At the HSE06 on r2SCAN+rVV10 geometries level, t-ZrO2:Yb (P42/nmc) with 6.25% Yb on the cation sublattice and 1.56% charge-compensating V_O on the O sublattice (stress-free, one quasi-random Zr30Yb2O63 cell) (remark: the same calculation in r2SCAN+rVV10 missed its lab check) shows a total energy relative to the ferroelectric orthorhombic phase (Pca21) of 6.3 meV per formula unit. At the LAK on r2SCAN geometries level, an O atom (of a hydroxyl; neighbours In at 2.12 Å (which has 6 O), In at 2.20 Å (6 O), In at 2.38 Å (6 O); H at 0.984 Å; 0.98 Å from the defect) at interstitial H (charge +1; as a hydroxyl; nearest metals In at 2.7 Å, In at 2.7 Å, In at 2.8 Å, In at 3.0 Å and In at 3.1 Å) in amorphous In-Ga-Zn-O (In:Ga:Zn = 4:1:1) (remark: such values missed their lab check; a learned potential made the glass; the structure isn't a minimum in HSE06; includes a lasting rearrangement of the glass) shows a ¹⁷O quadrupolar coupling constant C_Q of -5.77 MHz and a quadrupolar asymmetry parameter η_Q of 0.17. According to r2SCAN on HSE06 geometries, an O–vacancy defect pair (O_N–V_Ga) in wurtzite gallium mononitride (P6_3mc) (charge +1, spin 3/2, about Cs symmetry, nucleus: N with 3 Ga at 1.93 to 1.94 Å, with the most spin, mean of 3 alike) (remark: a state with opposed spins is lower; the ground state is unsure; in a test radical the isotropic part was over 25% off the all-electron value) has a ¹⁴N isotropic hyperfine coupling constant of 19.9 MHz and a ¹⁴N dipolar HFCC A_dip (A∥ = A_iso + 2A_dip) of 12.8 MHz. According to ωB97M-V/SMD//B3LYP-D4, the aqueous cleavage of the Ga-O bond of GaF2(H2O)-OGa(OH)2(H2O) (a cluster model of Ga2O3) by OH⁻ (3 further explicit waters, etchant at 1 mol/L, hydrolysis) (remark: this method missed its lab check; the metal has fewer neighbors than in many solids, so may react far more easily than its film; the metal may hold too few waters; ωB97M-V's barriers on metals are below measured ones; forms with a further bridge, which can be much lower, were left out) has a Gibbs free energy of activation ΔG‡ at 25 °C for the greatest climb from the reactants or any previously reached minimum of 30.5 kJ/mol and a log10 k (Eyring, per bond, k in s⁻¹, 25 °C, 1 M etchant) of 7.4. At the RPBE ΔSCF on r2SCAN+rVV10 geometries level, a B atom (in BCl2; bonded to 2 Cl, and to 2 Ru of the surface) of reacted BCl3 (split into BCl2 (on Ru) and Cl (on Al and Ru)) on clean RuAl(110) slab (coverage 1.00 per nm²) (remark: not checked against measurements; other products may be lower) shows a ΔE_B(B 1s) relative to B bound to 3 Cl in BCl3(g), with the adsorbate-free work function φ added to the Fermi-referenced E_B of -4.54 eV. According to r2SCAN-D4//ωB97X-D3(BJ), gaseous MoF2Cl⁺ (triplet, cation of: chlorodifluoromolybdenum) (remark: the singlet is spin-contaminated, so the true gap is probably about twice this) has a singlet–triplet electronic energy gap (E_S − E_T) of 0.23 eV. At the rev-vdW-DF2 level, H loss from cyclo[CH(O)CHCHCHCH]* to the surface, giving cyclo[CCHCH(O)CHCH]* + H*, on Mo(321) (remark: this method missed its lab check) shows an activation barrier relative to the adsorbed reactant of 0.81 eV. According to harmonic transition-state theory on r2SCAN+rVV10//rev-vdW-DF2, the reaction ring-C6* → chain-C6* on Si-terminated tetragonal WSi2(112) (chain-C6: a chain of bare carbon atoms, ring-C6: a ring of bare carbon atoms) (remark: the same calculation in rev-vdW-DF2 missed its lab check on barriers; the surface itself rearranges; a pose that displaces a surface atom is lower) has a log10 k_fwd (s⁻¹) at 200 °C of 1.6, a log10 k_fwd (s⁻¹) at 300 °C of 3.7 and a log10 k_fwd (s⁻¹) at 400 °C of 5.2. At the HSE06 hybrid DFT level, a P substitutional on Si in beta-trisilicon tetranitride (P6_3/m) (in its lowest form at each charge) (remark: not checked against measurements) shows a min eig(P_ij), elastic dipole tensor, q = +1, E_F − E_VBM = 0 (positive for expansion) of -6.5 eV, an intermediate principal value of the elastic dipole tensor (positive = expansive) for charge state +1, Fermi level at the VBM of -5.1 eV and a maximum eigenvalue of the elastic dipole tensor P_ij for q = +1 and E_F = E_VBM (positive = expansive) of -3.6 eV. According to ωB97X-D3(BJ), the gas-phase protolysis WO2Cl2 + HCOOH → WO2(HCOO)Cl + HCl has a distance between the W and Cl atoms of the reacting bond in the first reactant of 2.25 Å, a Mayer's bond order for the reacting tungsten-chlorine bond in the first-listed reactant of 1.09, a Hirshfeld stockholder charge of the first reactant's tungsten atom of 0.78 e, a length of the reacting H–O bond in the second reactant of 0.97 Å and a MBO of the reacting H–O bond in reactant 2 of 0.95. At the r2SCAN meta-GGA level, a Ga atom (bonded to 5 O; to 6 O without the defect; 2.47 Å from the defect) at an O vacancy (charge 0; the missing O was bonded to 2 In and 2 Ga; nearest metals Ga at 1.5 Å, In at 1.9 Å, In at 2.3 Å, Ga at 2.5 Å and Ga at 3.4 Å) in amorphous In-Ga mixed oxide with a molar In-to-Ga ratio of 1:2 (remark: such values missed their lab check; a learned potential made the glass; the sign means little, as η is near 1) shows a ⁷¹Ga quadrupolar coupling constant C_Q of -19.6 MHz and a quadrupolar asymmetry parameter η_Q of 0.97. At the r2SCAN-D4/SMD//B3LYP-D4 level, the wet-etch step in which HF in water breaks the Ge-Sn bond of the GeSn cluster model GeF3-SnH3 (3 further explicit waters, etchant at 1 mol/L, associative path) (remark: this method missed its lab check; the change with temperature is unreliable) shows a log10 k (Eyring, per bond, k in s⁻¹, 80 °C, 1 M etchant) of -12.3. At the ωB97M-V/SMD//B3LYP-D4 level, the aqueous cleavage of the Si-O bond of Si(OSiH3)2(CH3)-OSiH3 (a cluster model of a low-k organosilicate) by H2PO4⁻ (3 further explicit waters, etchant at 1 mol/L, associative path) (remark: this method missed its lab check) shows an electronic energy of the pre-reaction complex with respect to the separated reactants of -38.0 kJ/mol, an electronic energy of the first transition state (Si-O bond formation) relative to the separated reactants of -8.4 kJ/mol, an electronic energy of the intermediate adduct with respect to the isolated reactants of -15.8 kJ/mol, a ΔE(TS2, Si–O cleavage + H transfer) vs. separated reactants of 10.2 kJ/mol and a ΔE_elec of the product complex vs. separated reactants of -41.7 kJ/mol. According to transition-state theory on rev-vdW-DF2//r2SCAN+rVV10, the reaction O-[C4H12NSi]* + WCl5 → O-WCl4* + [C4H12NSi]Cl at a full inhibitor layer of bis(dimethylamino)dimethylsilane (bound by SiMe2(NMe2)2 + H* → SiC4H12N* + C2H7N; 2.1 per nm²) on a-SiO2 with a surface OH coverage of 4.1 per nm² (1.45 nm² cell, gas at 10 Pa) (remark: not checked against measurements; one patch of a glass that a learned potential made; the slab has a lower form; with estimated vibrations) has a log10 of the net rate per site in s⁻¹ at 250 °C, ignoring competing reactions of -20.1, a log10 of the net rate per site in s⁻¹ at 400 °C, ignoring competing reactions of -15.6 and a log10 of the net rate per site in s⁻¹ at 550 °C, ignoring competing reactions of -12.8. At the r2SCAN+rVV10//rev-vdW-DF2 level, the reaction Ni(tmeda)* → Ni* + tmeda* on Ni/Si-terminated NiSi(111) (tmeda: tetramethylethylenediamine) (remark: this method puts whole depositions too far uphill) shows a ΔE_r (each adsorbed species calculated separately) of 0.54 eV. According to PBE0-D3(BJ)/SMD//B3LYP-D4 with 12 explicit outer waters, the aqueous equilibrium [Cu(H2O)6]²⁺ + P2O7⁴⁻ ⇌ [Cu(P2O7)(H2O)3]²⁻ + 3 H2O (ligand, in any protonation state: pyrophosphate) (remark: the same calculation in ωB97M-V/SMD missed its lab check; the method's mean absolute error on like measurements is 2.2 log units) has a log10 of the complex formation constant at 25 °C of 17.4.